DFT results

HCHO adsorbed on a bare NiSi(010) slab, Pnma convention with the shortest lattice constant along b, not dissociated, surface concentration 0.89E14 cm-2
functional: r²SCAN+rVV10
remark: the thin slab distorts; the surface is metastable, as it has a lower form
surface deformation energy: 0.28 eV
adsorbate preparation energy: 2.52 eV
interaction energy of adsorbate and substrate frozen in their adsorbed geometries: -5.55 eV
adsorption energy contribution from nonlocal vdW correlation: -0.19 eV
zero-point vibrational energy difference upon adsorption: 0.10 eV
harmonic wavenumber of the highest-frequency adsorbate mode: 3053 1/cm

TiCl<sub>4</sub>* on clean W<sub>2</sub>N(001) (tetragonal, β-Mo<sub>2</sub>N prototype), not dissociated, surface concentration 0.68E14 cm-2
functional: r²SCAN+rVV10
remark: the surface is metastable, as it has a lower form
surface deformation energy: 0.50 eV
adsorbate preparation energy: 3.37 eV
interaction energy of adsorbate and substrate frozen in their adsorbed geometries: -9.32 eV
adsorption energy contribution from nonlocal vdW correlation: -0.78 eV
zero-point vibrational energy difference upon adsorption: 0.03 eV
harmonic wavenumber of the highest-frequency adsorbate mode: 340 1/cm

ZrCp(NMe2)3 adsorbed on Si(100)-(2×1), with one OH and one H on each dimer, and every OH on the same side of the row, not dissociated, surface concentration 0.85E14 cm-2
functional: r²SCAN+rVV10
remark: at best metastable, as a reacted form is lower in r2SCAN+rVV10
surface deformation energy: 0.34 eV
adsorbate preparation energy: 0.14 eV
interaction energy of adsorbate and substrate frozen in their adsorbed geometries: -1.49 eV
adsorption energy contribution from nonlocal vdW correlation: -0.57 eV

adsorbed B<sub>2</sub>H<sub>6</sub> on β-Si<sub>3</sub>N<sub>4</sub>(0001) with surface densities of 6.0 nm⁻² OH and 6.0 nm⁻² NH, not dissociated, surface concentration 0.67E14 cm-2
functional: r²SCAN+rVV10
remark: the surface is metastable, as it has a lower form
surface deformation energy: 0.01 eV
adsorbate preparation energy: 0.00 eV
interaction energy of adsorbate and substrate frozen in their adsorbed geometries: -0.31 eV
adsorption energy contribution from nonlocal vdW correlation: -0.17 eV

adsorbed H atom on the bare (10-10) surface of AlN, surface concentration 1.08E14 cm-2
functional: r²SCAN+rVV10
surface deformation energy: 0.95 eV
interaction energy of adsorbate and substrate frozen in their adsorbed geometries: -3.55 eV
adsorption energy contribution from nonlocal vdW correlation: -0.04 eV
zero-point vibrational energy difference upon adsorption: 0.31 eV
harmonic wavenumber of the highest-frequency adsorbate mode: 3331 1/cm

Sn(NMe2)4 adsorbed on fluorinated monoclinic HfO2(001), with 7.6 bridging F per nm², not dissociated, surface concentration 0.95E14 cm-2
functional: r²SCAN+rVV10
remark: one of several forms of this termination; the surface is metastable, as it has a lower form
surface deformation energy: 1.21 eV
adsorbate preparation energy: 1.69 eV
interaction energy of adsorbate and substrate frozen in their adsorbed geometries: -5.98 eV
adsorption energy contribution from nonlocal vdW correlation: -1.13 eV

SiH3(NEt2) adsorbed on a free monolayer of MoS2, coverage 0.72 per nm², intact
functional: r²SCAN+rVV10
surface deformation energy: 0.00 eV
adsorbate preparation energy: 0.03 eV
interaction energy of adsorbate and substrate frozen in their adsorbed geometries: -0.54 eV
adsorption energy contribution from nonlocal vdW correlation: -0.39 eV

PH3 adsorbed on bare MgO(100), coverage 0.71 per nm², intact
functional: r²SCAN+rVV10
surface deformation energy: 0.02 eV
adsorbate preparation energy: 0.01 eV
interaction energy of adsorbate and substrate frozen in their adsorbed geometries: -0.37 eV
adsorption energy contribution from nonlocal vdW correlation: -0.13 eV
zero-point vibrational energy difference upon adsorption: 0.05 eV
harmonic wavenumber of the highest-frequency adsorbate mode: 2413 1/cm

acetylacetone (enol) adsorbed on a free monolayer of h-BN, not dissociated, surface concentration 0.74E14 cm-2
functional: r²SCAN+rVV10
surface deformation energy: 0.01 eV
adsorbate preparation energy: 0.01 eV
interaction energy of adsorbate and substrate frozen in their adsorbed geometries: -0.55 eV
adsorption energy contribution from nonlocal vdW correlation: -0.33 eV

iPrNH2 adsorbed on hydroxylated α-Al2O3(0001), with 15.3 bridging OH per nm², coverage 0.73 per nm², intact
functional: r²SCAN+rVV10
surface deformation energy: 0.05 eV
adsorbate preparation energy: 0.02 eV
interaction energy of adsorbate and substrate frozen in their adsorbed geometries: -0.72 eV
adsorption energy contribution from nonlocal vdW correlation: -0.25 eV

AlCl3 adsorbed on α-cristobalite SiO2(101) with 4.9 Si-CH3 per nm², coverage 0.61 per nm², intact
functional: r²SCAN+rVV10
surface deformation energy: 0.84 eV
adsorbate preparation energy: 0.69 eV
interaction energy of adsorbate and substrate frozen in their adsorbed geometries: -2.35 eV
adsorption energy contribution from nonlocal vdW correlation: -0.40 eV
zero-point vibrational energy difference upon adsorption: 0.04 eV
harmonic wavenumber of the highest-frequency adsorbate mode: 552 1/cm

NO on a fluorinated rutile TiO<sub>2</sub>(110) slab with 5.2 terminal and 5.2 bridging F per square nanometre, not dissociated, surface concentration 0.87E14 cm-2
functional: r²SCAN+rVV10
remark: the gap nearly closes, so it's sensitive to the cell and method; the surface is metastable, as it has a lower form
surface deformation energy: 0.09 eV
adsorbate preparation energy: 0.06 eV
interaction energy of adsorbate and substrate frozen in their adsorbed geometries: -0.61 eV
adsorption energy contribution from nonlocal vdW correlation: -0.10 eV
zero-point vibrational energy difference upon adsorption: 0.03 eV
harmonic wavenumber of the highest-frequency adsorbate mode: 1998 1/cm

Si(nPr)(OMe)3 adsorbed on W(110), with half a layer of O in threefold hollows (2×1), not dissociated, surface concentration 0.59E14 cm-2
functional: r²SCAN+rVV10
surface deformation energy: 0.20 eV
adsorbate preparation energy: 0.30 eV
interaction energy of adsorbate and substrate frozen in their adsorbed geometries: -2.14 eV
adsorption energy contribution from nonlocal vdW correlation: -0.91 eV

S adatom on a bare Ru(0001) slab, surface concentration 0.99E14 cm-2
functional: r²SCAN+rVV10
surface deformation energy: 0.21 eV
interaction energy of adsorbate and substrate frozen in their adsorbed geometries: -6.24 eV
adsorption energy contribution from nonlocal vdW correlation: -0.21 eV
zero-point vibrational energy difference upon adsorption: 0.05 eV
harmonic wavenumber of the highest-frequency adsorbate mode: 374 1/cm

Et2Zn on a clean Cu(111) surface, not dissociated, surface concentration 0.67E14 cm-2
functional: r²SCAN+rVV10
remark: at best metastable, as a reacted form is lower in r2SCAN+rVV10
surface deformation energy: 0.03 eV
adsorbate preparation energy: 0.42 eV
interaction energy of adsorbate and substrate frozen in their adsorbed geometries: -1.64 eV
adsorption energy contribution from nonlocal vdW correlation: -0.53 eV

SiMe2(NMe2)2 adsorbed on Si0.5Ge0.5(100), with OH on each dimer's Si and H on its Ge, on alternate sides of the row, not dissociated, surface concentration 0.82E14 cm-2
functional: r²SCAN+rVV10
remark: one random arrangement of the alloy
surface deformation energy: 0.16 eV
adsorbate preparation energy: 0.08 eV
interaction energy of adsorbate and substrate frozen in their adsorbed geometries: -1.13 eV
adsorption energy contribution from nonlocal vdW correlation: -0.40 eV

H2S adsorbed on bare bixbyite Y2O3(111), coverage 0.52 per nm², intact
functional: r²SCAN+rVV10
remark: at best metastable, as a reacted form is lower in r2SCAN+rVV10
surface deformation energy: 0.02 eV
adsorbate preparation energy: 0.01 eV
interaction energy of adsorbate and substrate frozen in their adsorbed geometries: -0.45 eV
adsorption energy contribution from nonlocal vdW correlation: -0.12 eV
zero-point vibrational energy difference upon adsorption: 0.06 eV
harmonic wavenumber of the highest-frequency adsorbate mode: 2519 1/cm

thiophene adsorbed on bare TiN(100), not dissociated, surface concentration 0.86E14 cm-2
functional: r²SCAN+rVV10
surface deformation energy: 1.04 eV
adsorbate preparation energy: 2.20 eV
interaction energy of adsorbate and substrate frozen in their adsorbed geometries: -4.53 eV
adsorption energy contribution from nonlocal vdW correlation: -0.51 eV

GaMe3 adsorbed on fluorinated wurtzite ZnO(10-10), with 11.9 F per nm², not dissociated, surface concentration 0.75E14 cm-2
functional: r²SCAN+rVV10
remark: partly dissociated, with a bond stretched by over 18%; the surface is metastable, as it has a lower form; at best metastable, as a reacted form is lower in r2SCAN+rVV10; a bond of the surface opens
surface deformation energy: 1.58 eV
adsorbate preparation energy: 1.75 eV
interaction energy of adsorbate and substrate frozen in their adsorbed geometries: -4.40 eV
adsorption energy contribution from nonlocal vdW correlation: -0.28 eV

Cl adatom on a bare Au(111) slab, surface concentration 0.86E14 cm-2
functional: r²SCAN+rVV10
remark: the real surface's reconstruction is left out
surface deformation energy: 0.20 eV
interaction energy of adsorbate and substrate frozen in their adsorbed geometries: -2.89 eV
adsorption energy contribution from nonlocal vdW correlation: -0.20 eV
zero-point vibrational energy difference upon adsorption: 0.02 eV
harmonic wavenumber of the highest-frequency adsorbate mode: 203 1/cm

hexafluoroacetylacetone (enol) adsorbed on bare Ge(100), with buckled dimers (p(2×2)), not dissociated, surface concentration 0.78E14 cm-2
functional: r²SCAN+rVV10
surface deformation energy: 0.55 eV
adsorbate preparation energy: 2.56 eV
interaction energy of adsorbate and substrate frozen in their adsorbed geometries: -4.97 eV
adsorption energy contribution from nonlocal vdW correlation: -0.50 eV

AlMe3 adsorbed on bare β-Ga2O3(010), not dissociated, surface concentration 0.73E14 cm-2
functional: r²SCAN+rVV10
remark: partly dissociated, with a bond stretched by over 18%; the surface is metastable, as it has a lower form; at best metastable, as a reacted form is lower in r2SCAN+rVV10
surface deformation energy: 1.20 eV
adsorbate preparation energy: 2.48 eV
interaction energy of adsorbate and substrate frozen in their adsorbed geometries: -6.40 eV
adsorption energy contribution from nonlocal vdW correlation: -0.42 eV

SiH3(NMe2) adsorbed on bare In0.5Ga0.5As(110), coverage 0.69 per nm², intact
functional: r²SCAN+rVV10
remark: the alloy is an ordered stand-in
surface deformation energy: 0.13 eV
adsorbate preparation energy: 0.19 eV
interaction energy of adsorbate and substrate frozen in their adsorbed geometries: -1.34 eV
adsorption energy contribution from nonlocal vdW correlation: -0.37 eV

distorted cubic TaN(100), bare, with adsorbed N<sub>2</sub>H<sub>4</sub>, not dissociated, surface concentration 0.65E14 cm-2
functional: r²SCAN+rVV10
remark: the thin slab distorts; the surface is metastable, as it has a lower form
surface deformation energy: 0.25 eV
adsorbate preparation energy: 0.18 eV
interaction energy of adsorbate and substrate frozen in their adsorbed geometries: -2.28 eV
adsorption energy contribution from nonlocal vdW correlation: -0.32 eV
zero-point vibrational energy difference upon adsorption: 0.10 eV
harmonic wavenumber of the highest-frequency adsorbate mode: 3465 1/cm

Mo(CO)6/m-ZrO2(-111) (clean surface), coverage 0.75 per nm², intact
functional: r²SCAN+rVV10
surface deformation energy: 1.61 eV
adsorbate preparation energy: 2.14 eV
interaction energy of adsorbate and substrate frozen in their adsorbed geometries: -5.16 eV
adsorption energy contribution from nonlocal vdW correlation: -0.62 eV

HNEtMe adsorbed on bare Mo(110), coverage 0.89 per nm², intact
functional: r²SCAN+rVV10
surface deformation energy: 0.10 eV
adsorbate preparation energy: 0.10 eV
interaction energy of adsorbate and substrate frozen in their adsorbed geometries: -1.66 eV
adsorption energy contribution from nonlocal vdW correlation: -0.43 eV

Pt(MeCp)Me3 adsorbed on bare CoSi2(111), ending in a Si-Co-Si trilayer, coverage 0.91 per nm², intact
functional: r²SCAN+rVV10
surface deformation energy: 0.06 eV
adsorbate preparation energy: 0.35 eV
interaction energy of adsorbate and substrate frozen in their adsorbed geometries: -1.27 eV
adsorption energy contribution from nonlocal vdW correlation: -0.55 eV

Ta(NMe2)5 adsorbed on a free sheet of graphene, coverage 0.77 per nm², intact
functional: r²SCAN+rVV10
surface deformation energy: 0.00 eV
adsorbate preparation energy: 0.02 eV
interaction energy of adsorbate and substrate frozen in their adsorbed geometries: -0.73 eV
adsorption energy contribution from nonlocal vdW correlation: -0.55 eV

SiMe3(NMe2) adsorbed on hydroxylated hexagonal La2O3(0001), with 10.0 OH per nm², not dissociated, surface concentration 0.83E14 cm-2
functional: r²SCAN+rVV10
remark: one of several forms of this termination; the surface is metastable, as it has a lower form
surface deformation energy: 0.03 eV
adsorbate preparation energy: 0.01 eV
interaction energy of adsorbate and substrate frozen in their adsorbed geometries: -0.83 eV
adsorption energy contribution from nonlocal vdW correlation: -0.43 eV

tBuCOOH adsorbed on bare β-Mo2N(001), not dissociated, surface concentration 0.69E14 cm-2
functional: r²SCAN+rVV10
remark: the surface is metastable, as it has a lower form
surface deformation energy: 0.33 eV
adsorbate preparation energy: 3.44 eV
interaction energy of adsorbate and substrate frozen in their adsorbed geometries: -5.88 eV
adsorption energy contribution from nonlocal vdW correlation: -0.62 eV